Calculated properties

At the level of a mean-field microkinetic model on rev-vdW-DF2 (worse than guessing on published processes), thermal ALD of Ru on Ru(0001) using RuH2(PF3)4 and NH3 (doses: 10 Pa for 2 s then 100 Pa for 10 s, with 5 s purges) (remark: this model missed its lab check; unlimited, CVD-like growth from an endless supply of gas; not yet steady) shows a net Ru growth per cycle (200 °C) of 0.32 atoms/nm². At the r2SCAN level, an O atom (bonded to 2 In and 1 Ga; 2.92 Å from the defect) at interstitial H (charge -1; as a hydroxyl; nearest metals Ga at 2.4 Å, Ga at 2.5 Å, In at 2.6 Å, In at 2.9 Å and Ga at 3.3 Å) in amorphous 3:2:1 indium-gallium-zinc oxide (remark: not checked against measurements; a learned potential made the glass; metals trap two of the electrons, and in HSE06 such forms are almost never as stable as charge +1; without the cell's charged background, about 0.2 eV higher per unit of positive charge; with the core hole its sign may differ) shows an initial-state O 1s binding-energy shift (relative to its element's mean in the defect-free film) of -0.56 eV and an initial-state O 1s binding-energy shift (relative to the same atom without the defect) of 0.20 eV. At the rev-vdW-DF2//r²SCAN+rVV10 level, the etch step CH3Cl(g) → CH3 (on 1 Au) + Cl (on 3 Au) (CH3Cl breaking its C-Cl bond) on bare Au(111) (1.16 nm² cell) (remark: not checked against measurements) shows an activation barrier (from the adsorbed state) of 1.55 eV, a transition-state energy (relative to the separated reactants) of 1.25 eV, a reverse barrier of 1.38 eV and an overall barrier (largest rise from any state to a later one) of 1.55 eV. According to HSE06 + one-dimensional multiphonon theory, S on O's site next to a vacancy of O in monoclinic HfO2 [P21/c] (on the O site with 3 Hf neighbours at a mean 2.08 Å and the O site with 3 Hf neighbours at a mean 2.08 Å, net spin 1 μB at charge +3 and 0 μB at charge +2, in a metastable form at charge +3) (remark: it has rearranged away from the named sites; one charge is never the lowest (negative U); the carrier changes its orbital on the way; the host also self-traps holes; from an extrapolated curve; other routes probably dominate; the repulsion is overstated; depends on where the coupling is taken; such values missed their lab check badly, and real capture can be far faster) has a direct multiphonon capture cross-section at 300 K (hole capture at charge +2) of 6e-22 cm², a direct multiphonon capture cross-section at 150 K (hole capture at charge +2) of 1.6e-23 cm², a direct multiphonon capture cross-section at 450 K (hole capture at charge +2) of 3.2e-21 cm², a direct multiphonon capture coefficient at 300 K (hole capture at charge +2) of 4e-15 cm³/s and an activation energy of the capture cross-section near 300 K (hole capture at charge +2) of 0.12 eV. At the rev-vdW-DF2 level, BF2/Rh(100) shows a net Bader charge on the adsorbate of -0.09 e, a work function change on adsorption (one adsorbate per 1.16 nm²) of 0.35 eV and a highest harmonic wavenumber of the adsorbate of 1171 cm-1. According to LAK ΔSCF on r²SCAN geometries, an O atom (of a hydroxyl; neighbours Zn at 1.98 Å (which has 4 O), Zn at 2.00 Å (4 O), In at 2.20 Å (5 O); H at 1.007 Å; 1.01 Å from the defect) at interstitial H (charge +1; as a hydroxyl; nearest metals Zn at 2.4 Å, Zn at 2.4 Å, In at 2.6 Å, Ga at 2.7 Å and In at 2.9 Å) in amorphous 5:1:6 indium-gallium-zinc oxide (remark: a learned potential made the glass; without the cell's charged background, about 0.2 eV higher per unit of positive charge) has a core-level O 1s binding-energy shift (relative to its element's mean in the defect-free film) of 2.16 eV. According to ωB97X-D3(BJ), gaseous WH(PH2)(CO)5 (remark: a species has a lower, rearranged form) has a dipole moment of 1.26 D. According to r²SCAN+rVV10//rev-vdW-DF2, the reaction Ir(hfac)(CO)2(g) + 15/4 O2(g) → Ir(s) + 5/2 CF2O(g) + 9/2 CO2(g) + HF(g) (hfac: hexafluoroacetylacetonate) (remark: this method missed its lab check, putting depositions too far uphill) has an electronic reaction energy of -16.19 eV, a reaction free energy with each gas at 1 bar (200 °C) of -18.48 eV, a reaction free energy with each gas at 1 bar (300 °C) of -18.94 eV and a reaction free energy with each gas at 1 bar (400 °C) of -19.41 eV. At the r²SCAN on HSE06 geometries level, Mg on In's site next to Si on In's site in bixbyite In2O3 [Ia-3] (charge +1, spin 1/2, on the In site with 6 O at a mean 2.18 Å and the In site with 6 O at a mean 2.19 Å, about C1 symmetry, nucleus: O with 4 In at 2.13 to 2.23 Å, 2.67 Å from the atom with the most spin) (remark: a lower, rearranged state exists) shows a quadrupole coupling eQVzz/h of ¹⁷O of 0.50 MHz and a net spin on the atom (in its Voronoi cell) of 0.055 electrons. According to HSE06, a defect pair of a Ga-for-Zr substitution and a Ta-for-Zr substitution in m-zirconium dioxide (charge +1, spin 1/2, about C1 symmetry, nucleus: O with 1 Ga at 1.91 Å and 2 Zr at 2.04 to 2.15 Å, 2.74 Å from the atom with the most spin) (remark: a lower, rearranged state exists) has an isotropic ¹⁷O hyperfine coupling a of -4.02 MHz, an axial ¹⁷O hyperfine coupling b (A∥ = a + 2b) of -4.03 MHz, a quadrupole coupling eQVzz/h of ¹⁷O of -2.49 MHz, a field-gradient asymmetry η of 0.19, a net spin on the atom (in its Voronoi cell) of 0.021 electrons and a net s spin on the atom (in its PAW sphere) of 0.001 electrons. According to r2SCAN, S trapped at a vacancy of Rh in rhodium aluminide [Pm-3m] (8 Al and 5 Rh around the sulfur atom) has a vibrational energy ħω of S in the fixed host (lowest of three modes) of 21 meV, a vibrational energy ħω of S in the fixed host (middle of three modes) of 21 meV and a vibrational energy ħω of S in the fixed host (highest of three modes) of 22 meV. According to ωB97X-D3(BJ), the reactant complex of the gas-phase oxidative addition Mo(CO)5 + H2S → MoH(SH)(CO)5 (singlet) has an entropy at 298 K and 1 bar relative to the separated reactants of -137.8 J/(mol K) and a total Hirshfeld charge on the first reactant's atoms of -0.20 e.